{"compound": "InMoO4", "space_group": "P21/c", "method": "r2SCAN+U", "mean In on-site force constant [N/m]": 250, "mean Mo on-site force constant [N/m]": 499, "mean O on-site force constant [N/m]": 213}
{"compound": "PbSe2", "space_group": "Pa-3", "system": "holes", "method": "HSE06 + spin-orbit coupling", "maximum power factor per unit relaxation time (PF/τ) for Seebeck magnitudes ≥ 100 μV/K at 600 K [×10¹⁰ W/(m K² s)]": 9.3, "maximum power factor per unit relaxation time (PF/τ) for Seebeck magnitudes ≥ 100 μV/K at 900 K [×10¹⁰ W/(m K² s)]": 21}
{"compound": "ordered Cd0.5Zn0.5Se", "space_group": "I-42d, tetragonal", "method": "r2SCAN+rVV10 and r2SCAN", "remark": "signs depend on the cell's orientation", "piezoelectric modulus d14 [pC/N]": 5.3, "piezoelectric modulus d36 [pC/N]": 5.4}
{"compound": "yttrium niobate", "space_group": "P2/c, monoclinic", "method": "r²SCAN", "strongest IR peak position [cm-1]": 659, "intensity of the strongest infrared line [km/mol]": 1382, "total integrated IR intensity [km/mol]": 6682, "highest polar LO phonon frequency [cm-1]": 842}